Crystal  Case  Functional  Remark  Result
gaseous WO2Me2  name: dimethyldioxotungsten  B2GP-PLYP-D3(BJ)//ωB97X-D3(BJ)  not checked against measurements  adiabatic ionization potential 10.32 eV; vertical electron affinity (VEA) 0.50 eV; AEA 1.04 eV; vertical electron detachment energy of the anion 1.66 eV
gaseous CoCl2(SMe2)  name: dichloro(dimethyl sulfide)cobalt  B2GP-PLYP-D3(BJ)//ωB97X-D3(BJ)  not checked against measurements; a ground state's spin is unsure  adiabatic ionization potential 8.95 eV
gaseous TiCl  name: titanium monochloride  PBE0-D3(BJ)//ωB97X-D3(BJ)  not checked against measurements  adiabatic ionization potential 7.06 eV; vertical electron affinity (VEA) 0.94 eV; AEA 0.98 eV; vertical electron detachment energy of the anion 1.05 eV
gaseous CH3OCFCF2CF3  -  ωB97M-V//ωB97X-D3(BJ)  not checked against measurements  adiabatic ionization potential 7.37 eV
gaseous SnCl4(PH3)  name: tetrachloro(phosphine)tin  PBE0-D3(BJ)//ωB97X-D3(BJ)  not checked against measurements; DFT may falsely share the charge between the ion's pieces  adiabatic ionization energy (AIE) with the cation as a loose complex of fragments 9.09 eV
gaseous SiPhF  name: fluoro(phenyl)silicon  ωB97M-V//ωB97X-D3(BJ)  not checked against measurements  adiabatic ionization potential 8.41 eV
gaseous TiF2Cl2  name: dichlorodifluorotitanium  r²SCAN-D4//ωB97X-D3(BJ)  not checked against measurements  adiabatic ionization potential 11.40 eV; vertical electron affinity (VEA) 1.30 eV; AEA 2.00 eV; vertical electron detachment energy of the anion 2.55 eV
gaseous BHFCl  name: chlorofluoroborane  r²SCAN-D4//ωB97X-D3(BJ)  -  adiabatic ionization potential 11.64 eV
gaseous CHF2CF2OCH2  -  ωB97M-V//ωB97X-D3(BJ)  not checked against measurements  adiabatic ionization potential 7.76 eV
gaseous IrO2I2  name: diiododioxoiridium  CCSD(T)//ωB97X-D3(BJ)  not checked against measurements  adiabatic ionisation energy to the rearranged cation 8.47 eV; AEA 4.36 eV
gaseous SeH(OtBu)  name: (tert-butoxo)hydridoselenium  ωB97M-V//ωB97X-D3(BJ)  not checked against measurements; the ion is at best metastable  adiabatic ionization potential 8.25 eV
gaseous Os  name: osmium atom  ωB97M-V//ωB97X-D3(BJ)  not checked against measurements  adiabatic ionization potential 8.54 eV